Simulation summary

When hexagonal Mn$_{3}$Ge (+2.4% biaxial strain in the (0001) plane) is calculated with LDA+SOC, the DOS within ~0.2 eV of E$_{F}$ is 1.326 states/eV per atom, the largest atomic spin magnetic moment is 2.823 μB and the largest absolute orbital contribution to an atom's magnetic moment is 0.011 μB. Experimentally, unstrained Mn3Ge (D0_19, P63/mmc) has an ordered moment of 2.4 μB (for Mn, 77 K, composition Mn3.4Ge).
We ran r2SCAN+SOC on the Y-Au compound YAu$_{5}$ (F$\bar{4}$3m) and found that its DOS within ~0.2 eV of E$_{F}$ is 0.498 states/eV per atom.
When the V-Pd compound VPd (Pmma) (+1.5% uniaxial strain along [100], other dimensions held) is calculated with optPBE-vdW, the DOS within ~0.2 eV of E$_{F}$ is 1.373 states/eV per atom, the avg. Fermi velocity v$_{F}$ is 2.556 10⁵ m/s, the E$_{strain}$ is 3.247 meV per atom and the σ (uniaxial, tension positive) is 4.621 GPa.
When the niobium nitride Nb$_{4}$N$_{5}$ (I4/m) is calculated with LAK, the DOS within ~0.2 eV of E$_{F}$ is 0.201 states/eV per atom.
We ran DFT (r2SCAN) on C1 Ge1 Si6 (P3m1) and found that its DOS within ~0.2 eV of E$_{F}$ is 0.068 states/eV per atom.
When MgSnTe2 (R-3m) is calculated with DFT (LDA), the DOS within ~0.2 eV of E$_{F}$ is 0.051 states/eV per atom.
When the magnesium platinum palladium boride Mg$_{2}$Pt$_{4}$Pd$_{2}$B (I4/mmm) is calculated with DFT (r2SCAN) (remark: doubtful: the average over energy may be far from the value at the Fermi level itself, and can even change the other way), the DOS within ~0.2 eV of E$_{F}$ is 0.453 states/eV per atom.
We ran r2SCAN+SOC on the lanthanum aluminum oxide La$_{6}$Al$_{2}$O (Fm$\bar{3}$m) (+1.5% uniaxial strain along [110], other dimensions held) and found that its DOS within ~0.2 eV of E$_{F}$ is 0.913 states/eV per atom, its E$_{strain}$ is 1.498 meV per atom and its σ (uniaxial, tension positive) is 1.103 GPa.
We ran DFT (r2SCAN) on Heusler TiCu$_{2}$Al and found that its DOS within ~0.2 eV of E$_{F}$ is 0.397 states/eV per atom, its avg. Fermi velocity v$_{F}$ is 5.333 10⁵ m/s, its orientationally averaged unscreened plasma frequency is 4.860 eV and its ρ$_{0λ}$ averaged over transport directions is 11.46 10⁻¹⁶ Ω m².
We ran DFT (r2SCAN) on the Nb-Ni-Ga compound NbNi$_{6}$Ga (P$\bar{6}$m2) and found that its DOS within ~0.2 eV of E$_{F}$ is 0.449 states/eV per atom.
When AlB2-type hafnium diboride is calculated with DFT (r2SCAN), the DOS within ~0.2 eV of E$_{F}$ is 0.095 states/eV per atom.
When the Au-Ag compound AuAg (P$\bar{6}$m2) is calculated with DFT-PBEsol, the DOS within ~0.2 eV of E$_{F}$ is 0.243 states/eV per atom and the avg. Fermi velocity v$_{F}$ is 12.03 10⁵ m/s.
We ran DFT (r2SCAN) on LuScZnIn (I4/mmm) (+3% biaxial strain in the (110) plane) and found that its DOS within ~0.2 eV of E$_{F}$ is 0.670 states/eV per atom, its E$_{strain}$ is 10.37 meV per atom and its mean biaxial stress (tension positive) is 2.617 GPa.
We ran TPSS on the Co-Ir-Ag compound CoIrAg (I4mm) and found that its DOS within ~0.2 eV of E$_{F}$ is 1.048 states/eV per atom, its avg. Fermi velocity v$_{F}$ is 3.052 10⁵ m/s, its degree of spin polarisation around E$_{F}$ is -12.33 % and its largest atomic spin magnetic moment is 1.714 μB.
We ran vdW-DF-cx on hexagonal Pd2Ge (P-62m) and found that its DOS within ~0.2 eV of E$_{F}$ is 0.247 states/eV per atom.
When the Nb-Pd-Al compound NbPdAl (P6$_{3}$/mmc) is calculated with LDA+SOC, the DOS within ~0.2 eV of E$_{F}$ is 0.734 states/eV per atom.